DFT results

Rb2AuCuS2 (C2/m) | PBEsol | shear modulus (VRH average) 7.33 GPa | E_VRH 19.35 GPa | Poisson's ratio (Hill) 0.320 | polycrystalline longitudinal sound velocity 2.509 km s⁻¹ | transverse elastic wave velocity in the polycrystal 1.291 km s⁻¹